DFT results

compound & space group & case & method & result \\
\hline
V$_{3}$Nb$_{7}$ & C2/m, #12 & - & HSE06 & density of states within about 0.2 eV of the Fermi energy 1.071 states/eV per atom \\
SrSn$_{2}$ & C2/m, #12 & - & PET-OMAD-S (machine-learned potential) & VRH shear modulus G 15.67 GPa; Young's modulus (Voigt–Reuss–Hill average) 40.95 GPa; highest Γ-point phonon frequency of the simulation cell 161.8 cm-1; Poisson's ratio (Voigt–Reuss–Hill average) 0.307; polycrystalline longitudinal elastic wave velocity v$_{l}$ 3.166 km/s; transverse wave speed c$_{T}$ in a polycrystalline solid 1.672 km/s \\
PdAuBi$_{2}$ & P$\bar{3}$m1, #164 & at 2 gigapascals & r²SCAN & bulk modulus B 99 GPa \\
Hf$_{6}$NiGa$_{2}$ & P$\bar{6}$2m, #189 & - & PET-OMat-S (machine-learned potential) & V/N 19.4 Å³ per atom \\